[r2SCAN+rVV10] α-cristobalite SiO₂(101) at a single-silanol coverage of 4.9 groups/nm², etch step (*O)3GeF + HCl(g) → (*O)2GeClF + *OH (HCl breaking the Ge-O back bond; Ge in place of the reacting Si atom), cell area 1.63 nm²: energy of the highest occupied state of the initial slab, referenced to vacuum = -8.28 eV, lowest unoccupied orbital energy of the initial slab on the absolute vacuum scale = -1.99 eV, Δμ_⊥ per cell (initial surface → TS, outward positive) = -0.19 e Å
[r2SCAN+rVV10] fluorine-terminated silicon (110) with one Si-F bond per top-layer atom, etch step (*Si)SiF3 + HF(g) → *SiH + SiF4(g) (HF breaking the last Si-Si back bond; once the site has reacted with 2 F2), cell area 1.25 nm² (remark: its k-points omit Γ, so the gap may be too wide): energy of the highest occupied state of the initial slab, referenced to vacuum = -7.05 eV, lowest unoccupied orbital energy of the initial slab on the absolute vacuum scale = -5.03 eV